formula & space group & measured & functional & result \\
\hline
Sr-Ca-Sn compound SrCaSn & #62 & - & r2SCAN+rVV10 & density 3.95 g/cm³; energy above competing phases -36 meV/atom; cohesive energy 3.36 eV/atom \\
Sr-Ca-Al compound Sr₂CaAl₃ & #166 & - & DFT-r2SCAN & density 2.89 g/cm³; energy above competing phases 160 meV/atom; cohesive energy 2.85 eV/atom; states at Fermi level 0.71 per eV per atom \\
yttrium protactinium iridium germanide (YPaIr₂Ge₄) & #71 & - & DFT-r2SCAN & density 10.81 g/cm³; cohesive energy 5.84 eV/atom; states at Fermi level 0.383 per eV per atom \\
delafossite CuFeO₂ & #166 & density = 5.503 g/cm³ (delafossite, calculated from lattice constants, X-ray cell) & r2SCAN+U & density 5.50 g/cm³; energy above competing phases 8 meV/atom \\
Li₄PdH₂F₂ & #139 & - & DFT-r2SCAN & density 3.60 g/cm³; energy above competing phases 28 meV/atom; cohesive energy 3.51 eV/atom; states at Fermi level 0.04 per eV per atom \\
lithium aluminum tantalum oxide (Li₃Al₂Ta₃O₁₂) & #146 & - & DFT-r2SCAN & density 6.76 g/cm³; energy above competing phases 41 meV/atom; cohesive energy 6.49 eV/atom \\
K₂SnSi₂O₇ & #148 & - & r2SCAN+rVV10 & density 3.78 g/cm³; energy above competing phases 14 meV/atom; cohesive energy 5.49 eV/atom \\
nickel zinc germanide (NiZnGe) & #216 & - & DFT-r2SCAN & density 7.47 g/cm³; energy above competing phases 48 meV/atom; cohesive energy 3.50 eV/atom; states at Fermi level 0.42 per eV per atom \\
calcium copper phosphide (CaCu₄P₂) & #166 & - & DFT-r2SCAN & density 5.74 g/cm³; energy above competing phases 38 meV/atom; cohesive energy 3.97 eV/atom; states at Fermi level 0.19 per eV per atom \\
SnHPO₃ & #9 & - & r2SCAN+rVV10 & density 3.94 g/cm³; energy above competing phases 5 meV/atom; cohesive energy 4.65 eV/atom \\
Y-Ga compound YGa₂ & #191 & - & DFT-r2SCAN & density 6.07 g/cm³; states at Fermi level 0.36 per eV per atom \\
SbTe₂ & #164 & - & vdW-DF3-opt2 & density 6.52 g/cm³; energy above competing phases 54 meV/atom; states at Fermi level 0.61 per eV per atom \\
tin fluoride (SnF₄) & #139 & density = 4.78 g/cm³ (292 K), cohesive energy = 3.69 eV per atom (heats of formation) & r2SCAN+rVV10 & density 5.11 g/cm³; energy above competing phases -556 meV/atom; cohesive energy 4.08 eV/atom \\
lithium cadmium zinc antimonide (Li₃CdZn₂Sb₃) & #44 & - & DFT-r2SCAN & density 5.18 g/cm³; energy above competing phases 9 meV/atom; cohesive energy 2.27 eV/atom \\
Ca2LaSbO6 & Pc & - & DFT-r2SCAN & density 5.31 g/cm³; energy above competing phases -18 meV/atom; cohesive energy 5.69 eV/atom \\
Li-Zn-Al compound Li₂ZnAl₂ & #166 & - & DFT-r2SCAN & density 2.95 g/cm³; energy above competing phases 82 meV/atom; cohesive energy 2.48 eV/atom; states at Fermi level 0.33 per eV per atom \\